reaction HfNCl* + H* → HfN* + HCl* on Hf/N-terminated HfN(100) by r2SCAN+rVV10//rev-vdW-DF2 (remark: the same calculation in rev-vdW-DF2 missed its lab check; freeing the products takes more than this barrier; the path's real top is probably higher; only an estimate, as no saddle converged; a reactant or product has no intact minimum) -> barrier height from the separately adsorbed reactants 3.37 eV
reaction TiI4* + Al* → TiI3* + AlI* on Al-terminated γ-TiAl(110) precovered with 17.5 Al per nm², 1.37 nm² cell by RPBE//rev-vdW-DF2 (remark: an adsorbed state may be short-lived; it may split as it lands) -> barrier height from the separately adsorbed reactants 0.25 eV
the reaction TiI4* + H* → TiI3* + HI* on Al-terminated Al3Ti(110) precovered with 17.1 H per nm², 1.4 nm² cell by rev-vdW-DF2 (remark: this method missed its lab check on clean surfaces' barriers; the surface itself rearranges; the layer rearranges into a higher form than its reference, and a lower one may exist; an adsorbed state may be short-lived; it may split as it lands; close to its periodic image, so may depend on the cell's size; the search may have missed a lower arrangement of the layer) -> barrier height from the separately adsorbed reactants 1.41 eV
reaction Co(Me-amd)2* + H* → Co(Me-amd)* + HMe-amd* on Si-terminated CoSi2(111) precovered with 8.1 H per nm², 1.49 nm² cell, HMe-amd: N,N'-dimethylacetamidine, Me-amd: N,N'-dimethylacetamidinate by optB88-vdW//rev-vdW-DF2 (remark: the same calculation in rev-vdW-DF2 missed its lab check on clean surfaces' barriers; it may split as it lands; the layer has a lower arrangement that the search missed) -> barrier height from the separately adsorbed reactants 1.54 eV
the reaction Al(CH3)2* + ZrCl4* → Al(CH3)2Cl* + ZrCl3* on Al-terminated D023-ZrAl3(110) by RPBE//rev-vdW-DF2 -> barrier height from the separately adsorbed reactants 0.94 eV
reaction Mo(CH2CHCH2)Cp(CO)2* + O* → Mo(CH2CHCH2)Cp(CO)* + CO2* on Mo(111) by r2SCAN+rVV10//rev-vdW-DF2 (remark: the same calculation in rev-vdW-DF2 missed its lab check; the barrier may be far too high, as the path may not begin at the reactant's lowest pose; only an estimate, as no saddle converged) -> barrier height from the separately adsorbed reactants 2.06 eV
surface reaction RuCl₄(ads) + H(ads) → RuCl₃(ads) + HCl(ads) on Ru(0001) bearing 11.8 preadsorbed H per nm², 1.02 nm² cell by RPBE//rev-vdW-DF2 (remark: the barrier may be too high, as the path starts above the reactants' lowest state; the barrier may be too low, as DFT didn't follow the whole path; DFT didn't follow the whole path) -> barrier height from the separately adsorbed reactants 1.90 eV
surface reaction Pt(CH₃)₂(CO)₂* + O* ⟶ Pt(CH₂)(CH₃)(CO)₂* + OH* on the Pt(111) slab by r2SCAN+rVV10//rev-vdW-DF2 (remark: the same calculation in rev-vdW-DF2 missed its lab check) -> barrier height from the separately adsorbed reactants 1.49 eV
the reaction SiH4* + F* → SiH3* + HF* on Si-terminated ZrSi2(021) (axes c < a < b) by RPBE//rev-vdW-DF2 (remark: only an estimate, as no saddle converged) -> barrier height from the separately adsorbed reactants 1.06 eV
the reaction RuO(OH)* + H* → RuO* + H2O* on Al/Ru-terminated RuAl(110) by rev-vdW-DF2 (remark: this method missed its lab check; the saddle is only one stage's, and another may be higher; DFT didn't follow the whole path) -> barrier height from the separately adsorbed reactants 1.78 eV
the reaction CH2C(O)CCHC* + O* → CHC(O)CCHC* + OH* on Ir(100) by r2SCAN+rVV10//rev-vdW-DF2 (remark: the same calculation in rev-vdW-DF2 missed its lab check; a lower path, on which other bonds change too, may exist) -> barrier height from the separately adsorbed reactants 1.25 eV
reaction Si3H8* + Cl* → SiH3SiH2SiH2* + HCl* on Ni-terminated δ-Ni2Si(100) (axes b < a < c) precovered with 5.7 Cl per nm², 1.05 nm² cell by optB88-vdW//rev-vdW-DF2 (remark: the same calculation in rev-vdW-DF2 missed its lab check on clean surfaces' barriers; an adsorbed state may be short-lived; it may split as it lands; the barrier may be too high, as the path starts above the reactants' lowest state; the layer rearranges into a higher form than its reference, and a lower one may exist; close to its periodic image, so may depend on the cell's size) -> barrier height from the separately adsorbed reactants 1.62 eV
surface reaction CHCHCHCHCHCH* + O* ⟶ CHCHCHCCHCH* + OH* on the Rh(100) slab by rev-vdW-DF2 (remark: this method missed its lab check) -> barrier height from the separately adsorbed reactants 1.57 eV
the reaction Al(CH3CH(CH2)CH3)3* + NiCl2* → Al(CH3CH(CH2)CH3)3Cl* + NiCl* on Al-terminated Ni2Al3(10-11) by optB88-vdW//rev-vdW-DF2 (remark: the same calculation in rev-vdW-DF2 missed its lab check; the barrier may be far too high, as the path may not begin at the reactant's lowest pose; only an estimate, as no saddle converged) -> barrier height from the separately adsorbed reactants 0.52 eV
surface reaction of adsorbed MoCl₄ with adsorbed Si, giving adsorbed MoCl₃ and SiCl, on the mixed Mo/Si-terminated (110) face of tetragonal MoSi₂ by rev-vdW-DF2 (remark: this method missed its lab check) -> barrier height from the separately adsorbed reactants 1.18 eV
the reaction SiH4* + F* → SiH3* + HF* on Ru/Si-terminated CsCl-type RuSi(110) precovered with 12.3 F per nm², 0.97 nm² cell by RPBE//rev-vdW-DF2 (remark: the surface itself rearranges; the layer rearranges into a lower form than its reference; an adsorbed state may be short-lived; only a state on top of the layer, and a chemisorbed one may have been missed; it may split as it lands; the layer has a lower arrangement that the search missed; may include a further rebuilding of the surface) -> barrier height from the separately adsorbed reactants 2.32 eV